Computed values

* vanadium nitride (No. 187), indium substitutional on vanadium: optB86b-vdW on r²SCAN geometries (remark: not checked against measurements; a structure wasn't relaxed in its final electronic state) In impurity formation energy, referenced to bulk In and bulk V 6.81 eV